{"compound": "MgHgSe2", "space_group": "Pmn21", "method": "B3PW91", "mean atomic volume [Å³/atom]": 26}